{"compound": "In2S3", "space_group": "Cc, no. 9", "system": "-4.5% uniaxial strain along [010]", "method": "mBEEF", "hole mass (harmonic mean over directions) [m_e]": 1.447}
{"compound": "Bi3O4I", "space_group": "P4/mmm, no. 123", "method": "PBEsol", "lowest optical phonon at the zone centre (negative if imaginary) [cm⁻¹]": 56.18, "mean electronic relative permittivity": 7.652, "long-wavelength refractive index (mean over directions)": 2.766}
{"compound": "SnGeSi4N8", "space_group": "Pm, no. 6", "system": "+0.5% uniaxial strain along [100]", "method": "PET-MAD-S 1.6+D3(BJ) (machine-learned potential)", "volume [Å³/atom]": 11.5}
{"compound": "Sn2Si4GeC", "space_group": "Pm", "system": "at 6 GPa", "method": "r²SCAN", "volume [Å³/atom]": 19.6}